DFT results

Compound; System; Functional; Remark; ²⁹Si isotropic hf coupling (Axx + Ayy + Azz)/3 [MHz]; Anisotropic ²⁹Si hyperfine constant b (A∥ = a + 2b) [MHz]
4H-SiC; Cl_C–C_Si complex, 4H polytype, charge 0, spin 1/2, on the hexagonal site of C and the quasi-cubic site of Si, about Cs symmetry, nucleus: Si with 3 C at 1.83 Å, 1 Cl at 2.51 Å and 2 Si at 2.64 to 2.65 Å, with the most spin; r2SCAN on HSE06 geometries; the isotropic part lacks core polarization; -148; -45.1